[GGA-PBEsol] FrAgSnCl2F4 [C2]: theoretical bandgap energy = 2.37 eV
[HSE06 hybrid DFT] NbMoPtAl5 [Pmm2]: theoretical bandgap energy = 0.00 eV
[DFT-LDA] Rb2TeCl4I2 [I4/m], at the lattice parameters of Cs2TeCl4I2: theoretical bandgap energy = 1.90 eV
[r2SCAN meta-GGA] Mo2Re2S5TeSe2 [Pm]: theoretical bandgap energy = 0.00 eV
[r2SCAN meta-GGA] Al7P2As3N2 [R3m] (remark: doubtful: the gap is so narrow that the bands may be crossed or inverted): theoretical bandgap energy = 0.02 eV
[GGA-PBEsol] Sc5HfN6 [C2/m], -1.5% uniaxial deformation along [100]: theoretical bandgap energy = 0.00 eV
[PBEsol+SOC] NbZrN2 [P-6m2]: theoretical bandgap energy = 0.00 eV
[r2SCAN meta-GGA] ferberite (iron tungstate) [P2/c], +0.75% (001) biaxial strain: theoretical bandgap energy = 0.00 eV
[LAK] GeC (germanium carbide) [P-4m2], at the lattice parameters of SiC: theoretical bandgap energy = 0.00 eV
[HSE06 hybrid DFT] NbIrGe [P-42m]: theoretical bandgap energy = 0.00 eV
[GGA-PBEsol] Ba2SrTi3O9 [Amm2], -3% (010) biaxial strain: theoretical bandgap energy = 2.00 eV
[HSE06 hybrid DFT] FePtNi3 [Imm2]: theoretical bandgap energy = 0.00 eV
[HSE06 hybrid DFT] Co3Ni2 [P4/mmm], +1.5% (110) biaxial strain: theoretical bandgap energy = 0.00 eV
[AM05] TaNbN2 [P-3m1], +1.5% (11-20) biaxial strain: theoretical bandgap energy = 0.00 eV
[HSE06 hybrid DFT] Fr2PdF6 [Fm-3m]: theoretical bandgap energy = 4.58 eV
[DD-r²SCANH] AuC6F5 [Cmcm]: theoretical bandgap energy = 3.98 eV
[HSE12s] LaAg3O4 [Pm-3n], on the lattice of LaCu3O4: theoretical bandgap energy = 0.00 eV
[GGA-PBEsol] RbLiHgTe2 [I-4m2], at the lattice parameters of CsLiHgTe2: theoretical bandgap energy = 0.65 eV
[LDA (VWN)] CsSrH3 [Pm-3m], under uniaxial strain of +2% in the [001] direction, other dimensions fixed: theoretical bandgap energy = 2.41 eV
[GW (G0W0 from r²SCAN)] Cd2Zn2Se3Te [C2], +1% (001) biaxial strain: theoretical bandgap energy = 1.64 eV
[HSE06 hybrid DFT] LuAgPb [P6_3mc]: theoretical bandgap energy = 0.00 eV
[HISS] Ca2NiN2 [C2/m], -1% uniaxial deformation along [010] (remark: doubtful): theoretical bandgap energy = 0.88 eV
[r2SCAN meta-GGA] CrHfF6 [I4/mmm], 3 GPa: theoretical bandgap energy = 0.85 eV
[HSE06+D3] C7H9N [Fdd2], at 1.5 GPa: theoretical bandgap energy = 5.26 eV
[GGA-PBEsol] CuTiNS [R-3m], on the lattice of CuHfNS: theoretical bandgap energy = 0.00 eV
[HSE06 hybrid DFT] CsS3Cl [R3m]: theoretical bandgap energy = 2.95 eV
[AM05] Ti2Se [P63/mmc]: theoretical bandgap energy = 0.00 eV
[GGA-PBEsol] Pd2AlSn [P2_1/c], -2.4% uniaxial deformation along [001]: theoretical bandgap energy = 0.00 eV
[GGA-PBEsol] MgZn2HgS4 [I-4]: theoretical bandgap energy = 1.50 eV
[HSE06+D3] C2H6N10O2 [P-1]: theoretical bandgap energy = 4.70 eV
[HSE06+D3(BJ)] C8H7Cl4N2O2 [P2_1/m], 1.5 GPa: theoretical bandgap energy = 0.00 eV
[r²SCAN+D3(BJ)] C7H13ClN2O5 [P2_1/c], shear strain of +1.2% between the [001] and [010] directions (remark: doubtful: the cell may not be fully relaxed): theoretical bandgap energy = 4.76 eV